First-principles data

According to HSE06, ordered Cd0.8Zn0.2Se (space group I-4) (-3.6% biaxial (001) strain at constant perpendicular cell length) has a mean nearest-neighbour distance of 2.505 Å, a shortest Zn–neighbor distance in the first coordination shell of 2.416 Å and a maximum first-shell bond length around zinc of 2.416 Å.

According to r2SCAN, CdMg4Pd3 (space group R-3m) (lattice parameters set to Mg4Pd3Zn values) has a mean nearest-neighbour distance of 2.691 Å and a mean distance d_avg of the 14 nearest atoms from the Cd site of 2.957 Å.

At the HSE06 level, Bi2NiRuTi2 (space group I-42d) (lattice parameters set to Ti2RuNiSb2 values) shows a mean nearest-neighbour distance of 2.542 Å and a mean distance d_avg of the 10 nearest atoms from the Bi site of 2.832 Å.

At the r2SCAN level, CrMnSb2O8 (space group Cmmm) (+0.75% shear strain between [010] and [100]) shows a mean nearest-neighbour distance of 1.974 Å, a shortest Sb–neighbor distance in the first coordination shell of 1.973 Å and a maximum first-shell bond length around antimony of 2.016 Å.

According to r²SCAN+rVV10, NbPtTaTe6 (space group Cm) (+3% biaxial (001) strain at constant perpendicular cell length) has a mean nearest-neighbour distance of 2.721 Å, a shortest Te–neighbor distance in the first coordination shell of 2.617 Å and a maximum first-shell bond length around tellurium of 2.955 Å.

According to PBEsol, Au2U (space group Cmmm) (+3% biaxial (001) strain at constant perpendicular cell length) has a mean nearest-neighbour distance of 2.876 Å, a shortest Au–neighbor distance in the first coordination shell of 2.852 Å and a maximum first-shell bond length around gold of 3.210 Å.

At the r2SCAN level, AlMn3Ta2 (space group Cmmm) (lattice parameters set to V2Mn3Al values) shows a mean nearest-neighbour distance of 2.588 Å and a mean distance d_avg of the 8 nearest atoms from the Ta site of 2.611 Å.

According to PBEsol, ordered Cs0.5K2.5P (space group P3m1) (lattice parameters set to RbK5P2 values) has a mean nearest-neighbour distance of 3.279 Å and a mean distance d_avg of the 11 nearest atoms from the Cs site of 3.642 Å.

According to r2SCAN, CdHg3In4La4Mg4 (space group P-43m) (lattice parameters set to Mg4La4Zn3CdIn4 values) has a mean nearest-neighbour distance of 3.177 Å and a mean distance d_avg of the 8 nearest atoms from the Hg site of 3.184 Å.

According to r2SCAN, Nb6PbTi (space group Amm2) (lattice parameters set to TiNb6Ga values) has a mean nearest-neighbour distance of 2.787 Å and a mean distance d_avg of the 14 nearest atoms from the Pb site of 3.072 Å.

According to HSE06, Al3CuP2S2 (space group P-4m2) (lattice parameters set to CuAl3P2Se2 values) has a mean nearest-neighbour distance of 2.380 Å and a mean distance d_avg of the 4 nearest atoms from the S site of 2.388 Å.

At the HSE06+D3 level, C14H12N2O4 (space group P-1) (+1.6% biaxial (001) strain at constant perpendicular cell length) shows a mean nearest-neighbour distance of 1.130 Å, a shortest O–neighbor distance in the first coordination shell of 1.038 Å and a maximum first-shell bond length around oxygen of 1.224 Å.

At the r²SCAN+D3(BJ) level, STaTe3Zr (space group P3m1) (+3% biaxial (0001) strain at constant perpendicular cell length) shows a mean nearest-neighbour distance of 2.763 Å, a shortest Te–neighbor distance in the first coordination shell of 2.846 Å and a maximum first-shell bond length around tellurium of 2.884 Å.

At the r2SCAN level, Cs2UO2Cl4 (space group C2/m) (+2.25% biaxial strain in the (001) plane, other dimensions held) shows a mean nearest-neighbour distance of 2.528 Å, a shortest U–neighbor distance in the first coordination shell of 1.780 Å and a maximum first-shell bond length around uranium of 1.780 Å.

At the r2SCAN level, Al4IrRh3 (space group P4/mmm) (+2% biaxial (110) strain at constant perpendicular cell length) shows a mean nearest-neighbour distance of 2.596 Å, a shortest Al–neighbor distance in the first coordination shell of 2.593 Å and a maximum first-shell bond length around aluminum of 2.644 Å.

According to r2SCAN, FeHfInRh (space group F-43m) (lattice parameters set to HfFeRhAl values) has a mean nearest-neighbour distance of 2.647 Å and a mean distance d_avg of the 8 nearest atoms from the In site of 2.647 Å.